SiO₂ on (111) silicon, Si atom (bonded to 3 Si at 2.33 Å; 0.0 Å from the defect's centre; 1.1 Å into the Si from the interface) at a Si dangling bond (backed by three Si, a centre of the Pb family) (charge 0; spin moment 1 μB; 1.1 Å into the Si from the interface) in a stack | HSE06 (remark: one small model of the interface) | ground-state IAO charge of Si: 0.00 e
HfO₂ on (001) silicon, Si atom (bonded to 3 Si at 2.33 to 2.47 Å; 3.8 Å from the defect's centre; 4.3 Å into the Si from the interface) at a Si vacancy (charge 0; 4.6 Å into the Si from the interface) in a stack | HSE06 (remark: one small model of the interface; atoms move off their sites; the defect has rebonded away from its first site) | ground-state IAO charge of Si: 0.03 e
pseudomorphic Si₀.₅Ge₀.₅/Si(001), Si atom (bonded to 2 Si at 2.37 to 2.48 Å and 1 Ge at 2.40 Å; 2.0 Å from the defect's centre; 6.3 Å into the Si0.5Ge0.5 from the interface) at a Si vacancy (charge -1; spin moment 1 μB; 7.7 Å into the Si0.5Ge0.5 from the interface) in a stack | HSE06 (remark: one small model of the interface) | ground-state IAO charge of Si: 0.05 e
Al₂O₃ on (001) silicon, Si atom (bonded to 4 Si at 2.35 to 2.37 Å; 4.1 Å from the defect's centre; 8.6 Å into the Si from the interface) at interstitial H (charge +1; 7.8 Å into the Si from the interface) in a stack | HSE06 (remark: one small model of the interface) | ground-state IAO charge of Si: 0.01 e
HfO₂/SiO₂ on a (001)-oriented silicon substrate, Si atom (bonded to 4 O at 1.61 to 1.63 Å; 3.0 Å from the defect's centre; 1.1 Å into the amorphous SiO2 from the SiO2/HfO2 interface nearest the channel's upper face) at an O vacancy (charge 0; 0.9 Å into the amorphous SiO2 from the SiO2/HfO2 interface nearest the channel's upper face) in a stack | HSE06 (remark: one small model of the interface; includes a wider rearrangement of the stack; its carriers may lie in a trap of the stack's own; atoms move off their sites; a lower structure may be missing) | ground-state IAO charge of Si: 1.79 e
amorphous SiO₂ with a monoclinic HfO₂(001) overlayer, Si atom (bonded to 4 O at 1.58 to 1.70 Å; 1.8 Å from the defect's centre; 1.1 Å into the amorphous SiO2 from the interface) at an O vacancy (charge +2; 0.6 Å into the amorphous SiO2 from the interface) in a stack | HSE06 (remark: one small model of the interface; atoms move off their sites) | ground-state IAO charge of Si: 1.78 e